DFT results

K2SiSe3 (C2/m) | r²SCAN+rVV10 | average volume per atom: 30 Å³/atom
HfNi4Ir (F-43m) | r²SCAN | average volume per atom: 12 Å³/atom
Sr3CaTiO6 (R-3c) | r²SCAN | average volume per atom: 14 Å³/atom
Cs2Pd3Se4 (Fmmm) | r²SCAN | average volume per atom: 30 Å³/atom